DFT results

HfZrO$_{4}$ (HZO) (Pc), Sc–H defect pair (Sc$_{\mathrm{Hf}}$–H$_{\mathrm{i}}$), polar orthorhombic phase, Hf and Zr in alternate (001) planes, charge +1, spin 1/2, about C1 symmetry, nucleus: O with 1 Sc at 2.15 Å, 1 Hf at 2.26 Å and 1 Zr at 2.28 Å, with the most spin | HSE06 | spin-up minus spin-down p occupation in the atom's PAW sphere 0.658 electrons
alpha-aluminum oxide (R$\bar{3}$c), Cl–La defect pair (ClO–LaAl), charge 0, spin 1/2, about C1 symmetry, nucleus: O with 4 Al at 1.80 to 1.99 Å, 3.34 Å from the atom with the most spin | HSE06 (remark: this charge is never the stable one) | spin-up minus spin-down p occupation in the atom's PAW sphere 0.039 electrons
MgO (Fm-3m), Ga on Mg's site next to interstitial H, charge +1, spin 1/2, about C4v symmetry, nucleus: O with 5 Mg at 2.11 to 2.20 Å and 1 Ga at 2.12 Å, 2.56 Å from the atom with the most spin, mean of 4 alike | HSE06 (remark: this charge is never the stable one) | spin-up minus spin-down p occupation in the atom's PAW sphere 0.059 electrons
monoclinic ZrO2 (P21/c), Cd on Zr's site, charge -1, spin 1/2, about C1 symmetry, nucleus: O with 2 Zr at 2.10 to 2.15 Å, 1 O at 2.39 Å and 1 Cd at 2.48 Å, with the most spin | HSE06 (remark: this charge is never the stable one) | spin-up minus spin-down p occupation in the atom's PAW sphere 0.600 electrons